VFe3Al2 (P-3m1); r2SCAN meta-GGA; calculated band gap: 0.00 eV
CaIn2F8 (C2/m); HSE06 hybrid DFT; calculated band gap: 6.92 eV